DFT results

LiNbN2 (R-3m) | DFT-PBEsol (remark: doubtful: it includes the strain energy of another functional's geometry) | E_f: -1.07 eV atom⁻¹